First-principles data

- HfSSe [P-6m2], at 1 GPa: optB88-vdW (remark: doubtful) D(E) averaged from about 0.2 eV below to about 0.2 eV above EF 0.167 states/eV per atom
- ordered Hf1.5Zr0.5N [Amm2, No. 38], -3% biaxial strain in the (001) plane, other dimensions held: DFT (PBE) D(E) averaged from about 0.2 eV below to about 0.2 eV above EF 0.430 states/eV per atom, avg. in-plane stress (+ = tension) -16.60 GPa